Simulation summary

At the optB88-vdW//r2SCAN+rVV10 level, H2 adsorbed on a full inhibitor layer of aniline (bound by aniline + OH* → C6H6N* + H2O; 3.8 per nm²) on disordered RuO2 layer on Ru(0001), with 3.8 OH per nm² (a model of ruthenium's native oxide) (1.57 nm² cell) (remark: r2SCAN+rVV10 missed its lab check on layers' densities and losses; its electronic state is in doubt; one patch of a glass that a learned potential made) shows a molecular adsorption energy (negative if bound) of -0.08 eV.
At the transition-state theory on rev-vdW-DF2//r2SCAN+rVV10 level, the reaction Ru(tmm)(CO)3 → Ru(CO)3* + tmm* (Ru(tmm)(CO)3 = tricarbonyl(trimethylenemethane)ruthenium) on W(110) + (2×1)-O(3-fold hollow) at θ = 1/2 (1.13 nm² periodic slab, gas held at 10 Pa) (remark: this method missed its lab check on sticking probabilities; a bond of the adsorbed molecule is much longer than in the gas; a lower, reacted state exists; a structure isn't fully relaxed; the saddle covers only part of the step; the saddle may be that of another motion; with estimated vibrations) shows a log10 of the net rate per site in s⁻¹, ignoring competing reactions (150 °C) of -5.8, a log10 of the net rate per site in s⁻¹, ignoring competing reactions (250 °C) of -5.2, a log10 of the net rate per site in s⁻¹, ignoring competing reactions (350 °C) of -4.8 and a log10 of the net rate per site in s⁻¹, ignoring competing reactions (450 °C) of -4.4.
According to transition-state theory on optB88-vdW//r2SCAN+rVV10, the reaction O-[C3H9Si]* + SiH(NMe2)3 → O-SiH(NMe2)2* + [C3H9Si]NMe2 (SiH(NMe2)3 = tris(dimethylamino)silane) at a full inhibitor layer of (dimethylamino)trimethylsilane (bound by SiMe3(NMe2) + H* → SiC3H9* + C2H7N; 0.7 per nm²) on amorphous SiO2 with a methylated surface, used as a model of SiOCH, having 2.8 Si-CH3 and 1.4 OH per square nanometer (1.45 nm² periodic slab, gas held at 10 Pa) (remark: not checked against measurements; from a constrained structure, not a true saddle; one patch of a glass that a learned potential made; the slab may have a lower form; with estimated vibrations) has a log10 of the net rate per site in s⁻¹, ignoring competing reactions (150 °C) of -16.2, a log10 of the net rate per site in s⁻¹, ignoring competing reactions (250 °C) of -13.8 and a log10 of the net rate per site in s⁻¹, ignoring competing reactions (350 °C) of -12.0.
According to rev-vdW-DF2//r2SCAN+rVV10, the reaction Ge-H* + Ru(EtCp)2 → Ge-Ru(EtCp)* + EtCpH (Ru(EtCp)2 = bis(ethylcyclopentadienyl)ruthenium) on Si0.5Ge0.5(100)-(2×1), with one H on each dimer atom (1.22 nm² cell) (remark: r2SCAN+rVV10 missed its lab check on barriers; one random arrangement of the alloy) has an activation barrier (from the adsorbed state) of 1.68 eV and a transition-state energy (relative to the separated reactants) of 1.06 eV.
At the r2SCAN+rVV10 level, the reaction Ru(tmm)(CO)3 → Ru(tmm)(CO)2* + CO* (Ru(tmm)(CO)3 = tricarbonyl(trimethylenemethane)ruthenium) at a full inhibitor layer of butylsilane (bound by SiH3(nBu) → SiC4H11* + ½ H2; 5.6 per nm²) on clean TiN(100) surface (surface cell area 1.78 nm²) (remark: not checked against measurements; from a constrained structure, not a true saddle; its electronic state is in doubt) shows an activation barrier (from the adsorbed state) of 5.54 eV.
At the r2SCAN+rVV10 level, the reaction HfCl4 → HfCl3* + Cl* on fluorine-functionalized amorphous HfO2 at a coverage of 6.7 F/nm² (surface cell area 1.19 nm²) (remark: not checked against measurements; one patch of a glass that a learned potential made; the slab has a lower form) shows a reaction energy (from the separated reactants to the adsorbed products) of -1.98 eV.
At the transition-state theory on r2SCAN+rVV10 level, methanesulfonic acid adsorbed on Ru(0001) (clean surface) (surface cell area 1.01 nm²) (remark: a lower, reacted state exists) shows a Arrhenius activation energy of molecular desorption (250 °C) of 1.11 eV, a log10 of the prefactor of molecular desorption in s⁻¹ (250 °C) of 17.2, a log10 of the rate constant of molecular desorption in s⁻¹ (150 °C) of 4.0, a log10 of the rate constant of molecular desorption in s⁻¹ (250 °C) of 6.5, a log10 of the rate constant of molecular desorption in s⁻¹ (350 °C) of 8.2 and a log10 of the rate constant of molecular desorption in s⁻¹ (450 °C) of 9.4.
According to rev-vdW-DF2//r2SCAN+rVV10, the reaction Ru(tmm)(CO)3 → Ru(tmm)(CO)2* + CO* (Ru(tmm)(CO)3 = tricarbonyl(trimethylenemethane)ruthenium) at a full inhibitor layer of 1,3-diisopropylimidazol-2-ylidene (bound by IiPr → IiPr*; 1.3 per nm²) on Cu(111) (clean surface) (surface cell area 1.48 nm²) (remark: not checked against measurements; the inhibitors move aside, over an unknown barrier; the top may be a constrained point on the way into the layer) has a transition-state energy (relative to the separated reactants) of 0.70 eV and a shift of the transition-state energy by the inhibitor (inhibited less uninhibited surface, each at its best site) of 0.75 eV.